Calculated properties

r2SCAN-L gives GaAuCuCa2 (space group Cm) (remark: doubtful: it includes the strain energy of another functional's geometry) an energy of mixing ΔE_mix (reference states: Ca2Cu2Ga and Ca2Au2Ga, both in space group Immm) of -15.95 meV per atom.